r2SCAN run on Ba3SmRhO6 (barium samarium rhodium oxide) in R-3c, #167 finished: n-type DOS effective mass = 7.3 m0, electron effective density of states (Nc) at room temperature = 5e+20 cm⁻³, energy separation to the next conduction band = 0.00 eV, hole effective mass m_h* = 6.5 m0, m_dh* = 12 m0, effective density of states at the valence band edge at room temperature = 1e+21 cm⁻³